First-principles data

Compound & Space group & Case & Theory & Remark & Result \\
\hline
hexagonal Ho$_{6}$MnTe$_{2}$ & P$\bar{6}$2m, #189 & - & r2SCAN+rVV10 & without LO-TO splitting & highest phonon wavenumber at q = 0 (without LO–TO splitting) 213 1/cm \\
rhombohedral SrSnO$_{3}$ (strontium stannate) & R$\bar{3}$, #148 & - & r2SCAN meta-GGA & - & electronic part of the relative permittivity (ε$_{el}$) 3.55; ionic dielectric constant 6.78; real part of the refractive index 1.88; birefringence 0.082; sub-gap reflectivity R 0.094; electronic polarisability 8.06 Å³ per formula unit \\
monoclinic sodium nickelate & - & - & r2SCAN+U & - & lattice vibrational free energy at 50 K 66 meV atom⁻¹; lattice vibrational free energy at 100 K 65 meV atom⁻¹; lattice vibrational free energy at 200 K 59 meV atom⁻¹; lattice vibrational free energy at 298 K 45 meV atom⁻¹; lattice vibrational free energy at 600 K -35 meV atom⁻¹; lattice vibrational free energy at 1000 K -196 meV atom⁻¹ \\
monoclinic Cu$_{2}$Se$_{3}$Si & Cc, #9 & - & r2SCAN meta-GGA & - & mean ε$_{∞}$ 10.30 \\
monoclinic AlSe$_{3}$Y & Pm, #6 & temp. 300 K & r2SCAN+rVV10 & - & median v$_{g}$ of heat-carrying phonons along the κ$_{max}$ direction 1.4 km/s; median relaxation time of heat-carrying phonons along the highest-κ direction 5.1 ps \\
monoclinic Ba$_{3}$C$_{5}$F$_{2}$La$_{2}$O$_{15}$ & C2/m, #12 & - & HSE06 hybrid DFT & - & electronic part of the relative permittivity (ε$_{el}$) 2.85; real part of the refractive index 1.69; birefringence 0.148; sub-gap reflectivity R 0.066; electronic polarisability 33.1 Å³ per formula unit \\
orthorhombic CrGaO$_{4}$Zn & Imma, #74 & - & r2SCAN+U & - & mean atomic volume 10 Å^3/atom \\
tetragonal OS$_{4}$Sr$_{5}$ & I4, #79 & - & r2SCAN+rVV10 and r2SCAN & - & frequency of the strongest IR mode 189 1/cm; band strength A of the most intense IR absorption 936 km/mol; IR intensity summed over all modes 4038 km/mol; highest infrared-active longitudinal optical mode frequency 335 1/cm \\
rhombohedral MoO$_{6}$TaV$_{2}$ & R3, #146 & - & r2SCAN+U and HSE06 & - & electronic part of the relative permittivity (ε$_{el}$) 6.49; ionic dielectric constant 8.76; real part of the refractive index 2.55; birefringence 0.081; sub-gap reflectivity R 0.190; electronic polarisability 17.4 Å³ per formula unit \\
orthorhombic CaLu$_{2}$O$_{4}$ & Pnma, #62 & - & r2SCAN meta-GGA & - & thermal pressure coefficient along the a axis at 300 K 4.4 MPa/K; thermal pressure coefficient along the b axis at 300 K 4.6 MPa/K; thermal pressure slope ∂P$_{th}$/∂T along c at 300 K 3.4 MPa/K \\
CaCuP & P63/mmc & electrons & r2SCAN+SOC & The undoped crystal's own electrons and holes change the coefficient by 10 μV/K or more up to 10²⁰ per cm³ at 300 K, up to 10²¹ at 600 K and up to 10²¹ at 900 K, and the second set's often at heavier doping and lower temperature too. Those values, of which some even have their sign reversed, hang on the overlap, and on giving electrons and holes the same relaxation time. r2SCAN can close a real gap. HSE06 gives these bands a gap of 0.40 eV & thermoelectric power at 600 K and a carrier density of 1e+18 cm⁻³ 21 uV/K; thermoelectric power at 600 K and a carrier density of 1e+19 cm⁻³ 14 uV/K; thermoelectric power at 600 K and a carrier density of 1e+20 cm⁻³ -49 uV/K; thermoelectric power at 600 K and a carrier density of 1e+21 cm⁻³ -132 uV/K \\
triclinic CoO$_{14}$S$_{2}$Sm$_{2}$Te$_{2}$ & P$\bar{1}$, #2 & - & r2SCAN+U & 4f levels left out & theoretical VBM–CBM gap 3.6 eV \\